{"compound": "(101) surface of α-cristobalite SiO2 at a coverage of 4.9 OCH3 nm⁻²", "system": "reaction aniline → C6H6N(CH3)* + H* (in which the surface's O-C bond parts, with what it took from the surface in brackets), 1.63 nm² periodic slab model", "method": "rev-vdW-DF2//r2SCAN+rVV10", "remark": "r2SCAN+rVV10 missed its lab check on barriers", "activation barrier (from the adsorbed state) [eV]": 2.58, "transition-state energy (relative to the separated reactants) [eV]": 2.02}